α-alumina, Ga–vacancy complex (Ga_Al–V_O), charge -1, spin 1/2, about C1 symmetry, nucleus: Al with 5 O at 1.87 to 2.02 Å, 2.59 Å from the atom with the most spin by PBEsol on HSE06 geometries => quadrupole coupling eQVzz/h of ²⁷Al -6.71 MHz, net spin on the atom (in its Voronoi cell) 0.222 electrons